Simulation summary

amorphous In-Zn-O with In:Zn = 2:1, O atom (bonded to 4 In; 3.79 Å from the defect) at interstitial H (charge +1; as a hydroxyl; nearest metals In at 2.6 Å, In at 2.6 Å, In at 2.6 Å, In at 2.7 Å and Zn at 2.8 Å) | r²SCAN (remark: such values missed their lab check; a learned potential made the glass; includes a lasting rearrangement of the glass) | ¹⁷O NMR quadrupolar coupling parameter C_Q: -3.12 MHz | quadrupolar asymmetry: 0.17
amorphous Ga-Zn-O with Ga:Zn = 5:1, O atom (of a hydroxyl; neighbours Ga at 1.89 Å (which has 4 O), Ga at 1.92 Å (4 O); H at 0.972 Å; 0.97 Å from the defect) at interstitial H (charge +1; as a hydroxyl; nearest metals Ga at 2.4 Å, Ga at 2.5 Å, Ga at 2.9 Å, Ga at 3.1 Å and Zn at 3.3 Å) | LAK on r²SCAN geometries (remark: such values missed their lab check; a learned potential made the glass) | ¹⁷O NMR quadrupolar coupling parameter C_Q: 6.98 MHz | quadrupolar asymmetry: 0.85
amorphous In-Ga-Zn-O (In:Ga:Zn = 1:2:1), O atom (bonded to 1 In, 1 Ga and 1 Zn; 2.05 Å from the defect) at interstitial H (charge +1; as a hydroxyl; nearest metals Ga at 2.5 Å, Zn at 2.5 Å, Zn at 2.6 Å, In at 2.8 Å and Ga at 3.0 Å) | r²SCAN (remark: such values missed their lab check; a learned potential made the glass; the sign means little, as η is near 1) | ¹⁷O NMR quadrupolar coupling parameter C_Q: 4.90 MHz | quadrupolar asymmetry: 0.96
amorphous In-Ga-Zn-O (In:Ga:Zn = 1:3:6), O atom (bonded to 1 In and 3 Zn; 3.79 Å from the defect) at interstitial H (charge -1; as H on metal; nearest metals Zn at 1.6 Å, Zn at 1.8 Å, Zn at 2.6 Å, Ga at 2.9 Å and Ga at 3.4 Å) | HSE06 on r²SCAN geometries (remark: such values missed their lab check; a learned potential made the glass; usually not the lowest form at this charge; includes a lasting rearrangement of the glass) | ¹⁷O NMR quadrupolar coupling parameter C_Q: -3.18 MHz
amorphous form of In₂O₃, O atom (bonded to 3 In; 2.21 Å from the defect) at an O vacancy holding one H (charge +1; as H on metal; the missing O was bonded to 3 In; nearest metals In at 2.1 Å, In at 2.2 Å, In at 2.3 Å, In at 3.1 Å and In at 3.2 Å) | LAK on r²SCAN geometries (remark: such values missed their lab check; a learned potential made the glass) | ¹⁷O NMR quadrupolar coupling parameter C_Q: 4.54 MHz
amorphous Ga-Zn-O with Ga:Zn = 1:2, O atom (bonded to 1 Ga and 2 Zn; 2.88 Å from the defect) at an O vacancy (charge 0; the missing O was bonded to 1 Ga and 3 Zn; nearest metals Zn at 1.4 Å, Ga at 1.7 Å, Zn at 2.5 Å, Zn at 2.7 Å and Zn at 2.8 Å) | r²SCAN (remark: such values missed their lab check; a learned potential made the glass) | ¹⁷O NMR quadrupolar coupling parameter C_Q: 5.48 MHz | quadrupolar asymmetry: 0.65
amorphous form of Ga₂O₃, O atom (bonded to 3 Ga; 2.76 Å from the defect) at an O vacancy holding one H (charge -1; as H on metal; the missing O was bonded to 3 Ga; nearest metals Ga at 1.9 Å, Ga at 1.9 Å, Ga at 2.0 Å, Ga at 2.6 Å and Ga at 3.2 Å) | HSE06 on r²SCAN geometries (remark: such values missed their lab check; a learned potential made the glass; metals trap two of the electrons) | ¹⁷O NMR quadrupolar coupling parameter C_Q: 5.87 MHz
amorphous In-Ga-O with In:Ga = 2:1, O atom (bonded to 3 In and 1 Ga; 2.57 Å from the defect) at an O vacancy holding one H (charge -1; as H on metal; the missing O was bonded to 2 In and 1 Ga; nearest metals In at 1.6 Å, Ga at 1.8 Å, In at 2.2 Å, In at 3.5 Å and In at 3.5 Å) | LAK on r²SCAN geometries (remark: such values missed their lab check; a learned potential made the glass; it may ionize in a larger cell; metals trap two of the electrons, and in HSE06 such forms are almost never as stable as charge +1) | ¹⁷O NMR quadrupolar coupling parameter C_Q: -2.65 MHz
amorphous In-Ga-Zn-O (In:Ga:Zn = 3:2:1), O atom (neighbours In at 2.02 Å (which has 5 O), In at 2.13 Å (6 O), In at 2.16 Å (5 O), In at 2.51 Å (5 O); 2.73 Å from the defect) at an O vacancy holding one H (charge +1; as H on metal; the missing O was bonded to 2 In, 1 Ga and 1 Zn; nearest metals Ga at 1.8 Å, Zn at 2.1 Å, In at 2.2 Å, In at 2.5 Å and In at 3.4 Å) | r²SCAN (remark: such values missed their lab check; a learned potential made the glass) | ¹⁷O NMR quadrupolar coupling parameter C_Q: 2.78 MHz | quadrupolar asymmetry: 0.64
amorphous In-Ga-O with In:Ga = 1:2, O atom (bonded to 1 In and 2 Ga at 1.86 to 2.13 Å), defect-free, quenched sample 4 | HSE06 on r²SCAN geometries (remark: such values missed their lab check; a learned potential made the glass; the sign means little, as η is near 1) | ¹⁷O NMR quadrupolar coupling parameter C_Q: -3.70 MHz
amorphous In-Ga-Zn oxide (In:Ga:Zn = 1:4:1), O atom (bonded to 1 In, 2 Ga and 1 Zn at 1.84 to 2.23 Å), defect-free, quenched sample 4 | r²SCAN (remark: such values missed their lab check; a learned potential made the glass) | ¹⁷O NMR quadrupolar coupling parameter C_Q: 2.46 MHz | quadrupolar asymmetry: 0.64
amorphous InGaZnO4 of low density (5.24 g/cm³), O atom (bonded to 2 In and 1 Zn; 3.96 Å from the defect) at interstitial H (charge +1; as a hydroxyl; nearest metals Zn at 2.4 Å, Zn at 2.4 Å, Zn at 2.7 Å, In at 2.8 Å and Ga at 2.9 Å) | LAK on r²SCAN geometries (remark: such values missed their lab check; a learned potential made the glass; includes a lasting rearrangement of the glass) | ¹⁷O NMR quadrupolar coupling parameter C_Q: 3.23 MHz